First-principles data

HfZrO$_4$ (HZO) (Pc, #7), Rh substituting for Hf, polar orthorhombic phase, Hf and Zr in alternate (001) planes, charge +1, spin 1, about C1 symmetry, nucleus: Zr with 7 O at 2.06 to 2.28 Å, 3.64 Å from the atom with the most spin by HSE06 (remark: not checked against measurements; the sign means little, as η is near 1) -> quadrupole coupling eQVzz/h of ⁹¹Zr 16.1 MHz, field-gradient asymmetry η 0.91
monoclinic zirconium dioxide (P2$_1$/c, #14), O self-interstitial adjacent to Si substituting for Zr, charge +1, spin 1/2, about C1 symmetry, nucleus: Zr with 8 O at 2.04 to 2.71 Å, 2.71 Å from the atom with the most spin by PBEsol on HSE06 geometries -> quadrupole coupling eQVzz/h of ⁹¹Zr -57.2 MHz, net spin on the atom (in its Voronoi cell) 0.000 electrons
zircon (ZrSiO$_4$), Si vacancy adjacent to P substituting for Si, charge 0, spin 1/2, about Cs symmetry, nucleus: Zr with 8 O at 2.11 to 2.27 Å, 4.83 Å from the atom with the most spin by DD-PBE0 on HSE06 geometries -> quadrupole coupling eQVzz/h of ⁹¹Zr -14.5 MHz, net spin on the atom (in its Voronoi cell) -0.001 electrons
wurtzite aluminum nitride (P6$_3$mc, #186), Zr substituting for Al adjacent to Zn substituting for Al, charge +1, spin 1/2, about Cs symmetry, nucleus: Zr with 5 N at 2.03 to 2.93 Å, part of the defect, 4.98 Å from the atom with the most spin by r²SCAN on HSE06 geometries -> quadrupole coupling eQVzz/h of ⁹¹Zr -14.8 MHz, net spin on the atom (in its Voronoi cell) 0.004 electrons
cubic yttria, Zr substituting for Y adjacent to Ca substituting for Y, charge +1, spin 1/2, on the Y site with 6 O at a mean 2.28 Å and the Y site with 6 O at a mean 2.28 Å, about C1 symmetry, nucleus: Zr with 6 O at 2.07 to 2.22 Å, part of the defect, 5.59 Å from the atom with the most spin by PBEsol on HSE06 geometries -> quadrupole coupling eQVzz/h of ⁹¹Zr 25.5 MHz, net spin on the atom (in its Voronoi cell) 0.000 electrons
hexagonal La2O3 (P-3m1), Y on La's site next to Zr on La's site, charge 0, spin 1/2, about Cs symmetry, nucleus: Zr with 5 O at 2.06 to 2.13 Å, part of the defect and with the most spin by r²SCAN on HSE06 geometries (remark: this charge is never the stable one; the sign means little, as η is near 1) -> quadrupole coupling eQVzz/h of ⁹¹Zr -49.4 MHz
alpha-quartz silicon dioxide, Zr substituting for Si adjacent to Ga substituting for Si, charge 0, spin 1/2, about C1 symmetry, nucleus: Zr with 4 O at 1.90 to 2.05 Å, part of the defect, 2.05 Å from the atom with the most spin by DD-PBE0 on HSE06 geometries (remark: HSE06, which gave the structure, may spread the hole too far) -> quadrupole coupling eQVzz/h of ⁹¹Zr 23.2 MHz, net spin on the atom (in its Voronoi cell) -0.005 electrons
α-Al2O3 (R-3c), Ge on Al's site next to Zr on Al's site, charge -1, spin 1/2, about C3 symmetry, nucleus: Zr with 6 O at 2.01 to 2.18 Å, part of the defect, 2.68 Å from the atom with the most spin by PBEsol on HSE06 geometries -> quadrupole coupling eQVzz/h of ⁹¹Zr -7.77 MHz, net spin on the atom (in its Voronoi cell) 0.192 electrons
o-hafnia (Pca2$_1$, #29), Zr substituting for Hf adjacent to Y substituting for Hf, charge +1, spin 1, about C1 symmetry, nucleus: Zr with 7 O at 2.03 to 2.26 Å, part of the defect, 4.37 Å from the atom with the most spin by HSE06 (remark: the electron may be partly the host's own) -> quadrupole coupling eQVzz/h of ⁹¹Zr -17.0 MHz, field-gradient asymmetry η 0.86, net spin on the atom (in its Voronoi cell) 0.000 electrons